Calculated properties

IrCo5Al2 (Amm2) was studied in HSE12, where its magnetic moment per atom equals 1.26 Bohr magnetons per atom.